Simulation summary

Formula & Space group & Case & Theory & Remark & Result \\
\hline
LiTlCl4 & C2/m & 2D sheet, 2 layers & TASK & - & ionization potential 8.67 eV \\
Ta2WMo2 & Fmm2 & neutral Ta-on-W antisite, 35-atom cell & DFT (r2SCAN) & - & density of states within about 0.4 eV of the Fermi level 0.620 states/eV per atom \\
SrPtNiGa2 & P4/nmm & Sr_i (q = 0), 30-atom cell, from the pure elements & r²SCAN+SOC & doubtful: it includes the strain energy of another functional's geometry & formation energy 3.49 eV \\
PdAuAg4 & C2/m & Va_Ag (q = 0) (next to 7 Ag, 2 Au and 3 Pd), 36-atom cell & DFT (r2SCAN) & - & mean outward shift of the defect site's first shell of neighbours -0.038 Å; largest shift of a host atom 0.118 Å \\
Ag2GeSSe2 & Cmc21 & (010) surface, 10.7 Å film & r²SCAN+rVV10 & - & ionization potential 5.65 eV \\
TaNbC & Pmc21 & - & DFT (r2SCAN) & - & transverse speed of sound in a polycrystal 3.564 km/s; elastic Debye temperature 490.4 K \\
CoGe & R-3m & - & DFT (PBEsol) & - & net magnetic moment 0.34 μB per atom \\
Rb2NbI6 & Fm-3m & - & vdW-DF3-opt1 & - & density of states within about 0.4 eV of the Fermi level 0.703 states/eV per atom \\
Cs4Cu2SbBi & Amm2 & Hg_Cu, 1 in 8 & PET-OMat-S (machine-learned potential) & - & substitution energy -0.21 eV \\
Mn3Fe2Ge3 & P63/mcm & - & rMS-RPBEl & doubtful: it includes the strain energy of another functional's geometry & formation energy -0.20 eV per atom \\
YSAG (Y3Sc2Al3O12) & - & Sc_Al (q = 0), 80-atom cell, from the pure elements & PET-OMat-S (machine-learned potential) & - & formation energy -0.40 eV \\
Ba2MgSeO6 & Fm-3m & - & hybrid DFT (HSE06) & - & computed band gap 2.89 eV \\
Ga3As2Sb(10-10) surface & P31m & 12.3 Å film & DFT (LDA) & - & electron affinity 4.26 eV \\
Sc3AsS2 & P-3m1 & (10-10) surface, 12.9 Å film & DFT (PBEsol) & - & surface energy 1.39 J/m² \\
Sc4As2SeS & P2/m & Va_Sc (q = 0) (next to 3 As, 2 S and 1 Se), 32-atom cell & hybrid DFT (HSE06) & - & density of states within about 0.4 eV of the Fermi level 0.251 states/eV per atom \\
Sc3InO2 & Pmmn & - & r²SCAN+rVV10 & - & density of states within about 0.4 eV of the Fermi level 0.338 states/eV per atom \\
MgY3N & - & (10-10)-oriented film, about 8 Å thick ({211} on the underlying cubic axes) & DFT (PBEsol) & - & lattice constant a 6.814 Å; lattice constant b 16.70 Å; mean distance to the nearest neighbour 2.408 Å; height between the outermost atoms 7.654 Å \\
SrTiN2 & P4/nmm & (100) surface, 17.3 Å film & DFT (LDA) & - & electron affinity 2.73 eV \\
Co2Al3(101) surface & I4/mmm & 8.6 Å film & HISS & doubtful: it includes the strain energy of another functional's geometry & surface energy 2.12 J/m² \\
BaCu2Si & R-3m & Li_Cu, 1 in 16 & r²SCAN+rVV10 & - & substitution energy 0.01 eV \\
Cd5S4Se & I-4 & neutral S vacancy, 30-atom cell, from the pure elements & hybrid DFT (HSE06) & doubtful: it includes the strain energy of another functional's geometry & formation energy 2.92 eV \\
Nb2CSe2 & P-3m1 & N_C, 11.1% N & DFT (r2SCAN) & doubtful: the cells may differ in a second way, such as a distortion that only some of them made, so their differences needn't come from the stated change & density of states within about 0.4 eV of the Fermi level 0.239 states/eV per atom \\
LiHSe & Cc & As substituting for Se, 1 in 24 & DFT (LDA) & - & net spin moment of the cell 1 μB; largest spin moment on one atom 0.292 μB \\
NaFeGe2O6 pyroxene(001) surface & - & 5.3 Å film & hybrid DFT (HSE06) & not the ground state & largest spin moment on one atom 4.005 μB \\
Ta2Co3Sn & P63/mmc & (10-10) surface, 8.6 Å film & r²SCAN+rVV10 & - & density of states within about 0.2 eV of the Fermi level 1.177 states/eV per atom \\
Y4AgSeS2 & P2/m & neutral Se-on-Ag antisite, 32-atom cell, from the pure elements & DFT (PBEsol) & - & formation energy -3.69 eV \\
Co3AuSn2 & - & (10-10)-oriented film, about 11 Å thick (on the ordered crystal's own axes), with In for the outermost Sn & DFT (PBEsol) & - & density of states within about 0.2 eV of the Fermi level 1.079 states/eV per atom; spin polarisation near the Fermi level -37.06 %; largest spin moment on one atom 1.354 μB \\
Sc2TiZnN & P4/mmm & N_i (q = 0), 30-atom cell & DFT (r2SCAN) & - & density of states within about 0.4 eV of the Fermi level 0.464 states/eV per atom \\
Ti3MoRh2(110) surface & P4/mmm & 8.8 Å film & hybrid DFT (HSE06) & - & work function 4.33 eV \\
Hf4SSe6Te & P3m1 & O_Se (site 6 of 6), 1 in 24 & rVV10 & doubtful & density of states within about 0.4 eV of the Fermi level 0.162 states/eV per atom \\
Ti5Ta3C4 & Cm & - & mBEEF & - & density of states within about 0.4 eV of the Fermi level 0.597 states/eV per atom \\
Zr2AgIn & P4/mmm & (110) surface, 4.4 Å film & HISS & - & computed band gap 0.00 eV \\